crystal	system	functional	remark	result
free-standing (101) slab of polar orthorhombic (Pca21) HfO₂ with 8 cation layers	polar axis along c, each face with 3 extra O in peroxide form per 36 Å² surface cell	r2SCAN+rVV10	not checked against measurements; it may have no barrier to the lower form; only metastable	polar displacement at the film centre normalised to bulk, projected on the bulk polarisation direction 58 %; magnitude of the in-plane cation off-centering relative to the anions at the slab center 0.165 Å; u_cation − u_anion at the slab center, projected on the normal pointing to the positive face 0.070 Å
free-standing (111) slab of polar orthorhombic (Pca21) Hf₀.₅Zr₀.₅O₂ with 5 cation layers	polar c axis, alternating Hf and Zr planes, 1×2 supercell, 1 OH⁻ adsorbed on the positive surface and 1 H⁺ on the negative surface per 91 Å² cell	r2SCAN+rVV10	not checked against measurements	polar displacement at the film centre normalised to bulk, projected on the bulk polarisation direction 91 %; magnitude of the in-plane cation off-centering relative to the anions at the slab center 0.234 Å; u_cation − u_anion at the slab center, projected on the normal pointing to the positive face 0.121 Å
free-standing (101) slab of polar orthorhombic (Pca21) ZrO₂ with 8 cation layers	polar axis along c, each face with 3 extra O in peroxide form per 37 Å² surface cell	r2SCAN+rVV10	not checked against measurements	polar displacement at the film centre normalised to bulk, projected on the bulk polarisation direction 56 %; magnitude of the in-plane cation off-centering relative to the anions at the slab center 0.145 Å; u_cation − u_anion at the slab center, projected on the normal pointing to the positive face 0.085 Å
a free-standing (11-20) film of 6 cation layers cut from wurtzite (P63mc) ZnO	bare	r2SCAN+rVV10	not checked against measurements	polar displacement at the film centre normalised to bulk, projected on the bulk polarisation direction 103 %; magnitude of the in-plane cation off-centering relative to the anions at the slab center 0.643 Å; abs. OOP polar displacement, cations vs. anions, film center 0.000 Å